First-principles data

Formula; Space group; Case; Theory; Remark; Result
BaSbAs; P2_1/m; (010) face, film 4.3 angstroms in thickness; HSE06; -; theoretical bandgap 0.00 eV
tungsten digermanide; Fmmm; -; LDA; -; density of states N(E) averaged over approximately E_F ± 0.4 eV 0.281 states/eV per atom
Pd-Au compound Pd5Au; C2/m; (010) face, film 16.6 angstroms in thickness; PBEsol; -; work function Φ 4.90 eV
Nb2CSe2; P-3m1; N_C, with 11.1% nitrogen; HSE06+D3(BJ); doubtful: the cells may differ in a second way, such as a distortion that only some of them made, so their differences needn't come from the stated change; density of states N(E) averaged over approximately E_F ± 0.4 eV 0.173 states/eV per atom